Task: estimate the r²SCAN+rVV10 with HSE06 band edges result for R3m MoS2(0001) on Fm-3m LiBr(100).
Answer: valence band lineup (MoS2 measured from LiBr) 1.37 eV and conduction band lineup (MoS2 measured from LiBr) -3.35 eV

Q: What does r²SCAN+rVV10 with HSE06 band edges give for P63mc indium nitride (0001)A grown on Fd-3m zinc thioaluminate (111)?
A: The valence band lineup (InN measured from ZnAl2S4) is 0.0724 eV and the conduction band lineup (InN measured from ZnAl2S4) is -2.66 eV.

Task: estimate the r²SCAN+rVV10 with HSE06 band edges result for R-3m RbHoS2(10-14) on F-43m SiC(110) (remark: 4f levels left out).
Answer: valence band lineup (RbHoS2 measured from SiC) -0.544 eV and conduction band lineup (RbHoS2 measured from SiC) 0.388 eV

Q: What does r²SCAN+rVV10 with HSE06 band edges give for R-3m AgScO2 (11-20) grown on P42/nmc hafnium oxide (101)?
A: The valence band lineup (AgScO2 measured from HfO2) is 1.94 eV and the conduction band lineup (AgScO2 measured from HfO2) is -0.842 eV.